Simulation summary

## wide model 3 of the a-Ti0.50Si0.50/Si interface with Al_Si in plane 5 (site 3, 4 Si in the first shell)
a tunnelling model on r²SCAN (VASP, relaxed) results
log10 of the specific contact resistance in Ω cm²: -9.06

## B-on-Si defect in atomic layer 2 (site 1, next to 4 Si atoms) of the Si/amorphous Ti0.50Si0.50 junction, sample 23
a tunnelling model on HSE06 + spin-orbit coupling results
log10 of the specific contact resistance in Ω cm²: -8.90